DFT results

At the vdW-DF2 level, hafnium ditelluride (No. 164) shows a min. optical phonon freq. at Γ (imag. as negative) of 35.61 1/cm.

According to r2SCAN, CsEuGa4H4 (P2/m) has a magnetic moment per atom of 0.67 μ_B/atom.

At the GFN1-xTB (tight binding) level, C8HfSi7 (No. 156) shows a hole conductivity effective mass (directional harmonic mean) of 1.651 mₑ.

According to PBEsol, 4H-silicon carbide (No. 186) (+3% isotropic strain within the (0001) plane) has a calculated minimum direct band gap of 3.098 eV. Experiment gives unstrained SiC (3C, F-43m) a smallest direct gap of 6.0 eV (298 K).

At the RPBE level, AlLuO6Sc2 (No. 146) shows a formation energy of -3.32 eV atom⁻¹.

At the PBE level, chromium (No. 217) shows a DOS near EF (about ±0.4 eV) of 1.312 states/eV per atom and a degree of spin polarisation around EF of 0.49 %.

At the LDA level, rock-salt ytterbium monoselenide (No. 225) (remark: without LO-TO splitting) shows a highest optical phonon frequency at Γ of 167 1/cm.

At the PBEsol level, C7HfTa4W2 (No. 160) shows a formation energy of -0.50 eV atom⁻¹.

According to SevenNet-l3i5 (machine-learned potential), Fe2Re (No. 194) (remark: without LO-TO splitting) has a highest optical phonon frequency at Γ of 425 1/cm.

At the LDA level, FPTa (No. 156) shows a DOS near EF (about ±0.2 eV) of 0.657 states/eV per atom and a Fermi velocity averaged over the Fermi surface of 3.690 10⁵ m/s.

At the PBE level, AgBr6Rb2Sc (No. 225) (+1.5% isotropic strain within the (111) plane) (remark: doubtful) shows a hole conductivity effective mass (directional harmonic mean) of 0.699 mₑ.

At the SevenNet-0 (machine-learned potential) level, AlFeNi6 (No. 123) shows a modulus of rigidity (Hill average) of 57.62 GPa, an isotropic Young's modulus in the Voigt–Reuss–Hill (VRH) scheme of 156.7 GPa, a C11 of 283.3 GPa, a C12 of 107.8 GPa, a C13 of 165.8 GPa and a C33 of 231.1 GPa.

According to PBEsol, Sn5S2Se3 (C2/m) has a formation energy of -0.45 eV atom⁻¹.

According to GLLB-SC, CuPt-ordered InGaP2 (R3m) has a calculated minimum direct band gap of 1.485 eV. Experiment gives it a band gap of 1.8 eV (CuPt-ordered, 298 K, spontaneously ordered sample, approximate value).

According to PBE, AsCdClHg (No. 156) (pressure: 0.5 GPa) has an atomic volume of 31.0 Å³/atom.

According to PW91, C3NbW2 (No. 156) (P3m1 site ordering, fraction of unlike pairs = 17%) has a DOS near EF (about ±0.4 eV) of 0.527 states/eV per atom.

According to rev-vdW-DF2, Bi2GeI2P2 (No. 166) (cell parameters taken from GeBi2As2I2) (remark: doubtful: the gap is so narrow that the bands may be inverted) has a hole conductivity effective mass (directional harmonic mean) of 0.049 mₑ.

At the PBEsol level, aluminum niobate (No. 115) shows a calculated minimum direct band gap of 2.248 eV.

At the PBEsol level, B4PAsSb2 (P3m1) shows a mass density of 5.357 g/cm^3, an average nearest-neighbor distance ⟨dNN⟩ of 2.097 Å, an a-axis lattice constant of 3.486 Å, a unit-cell edge length c of 11.56 Å and a mean B-site bond distance (CN = 4) of 2.148 Å.

According to PBE+U, FeNaO2Rb (No. 15) has a highest spin moment of any atom of 3.690 μB.

According to rigid-ion Morse (force field), MgO6Zn5 (No. 157) (-2.25% isotropic strain within the (0001) plane) has an atomic volume of 11.5 Å³/atom.

At the PBEsol level, Ga5AlAs5P (P3m1) shows a mass density of 4.861 g/cm^3, an average nearest-neighbor distance ⟨dNN⟩ of 2.424 Å, an a-axis lattice constant of 3.964 Å, a unit-cell edge length c of 19.61 Å and a mean P-site bond distance (CN = 4) of 2.397 Å.

At the MACE-MPA-0+D3(BJ) (machine-learned potential) level, K6NbO16Ta (No. 5) (-3% isotropic strain within the (001) plane) shows an atomic volume of 15.3 Å³/atom.

According to rev-vdW-DF2, 3R-molybdenum ditelluride has a me* of 0.54 mₑ.